Calculated properties

- Ni5SiB in P4/mmm, no. 123: r²SCAN resistivity–mean free path product along the worst axis 12.1 ×10⁻¹⁶ Ω m², spin polarization P of the electric current -8 %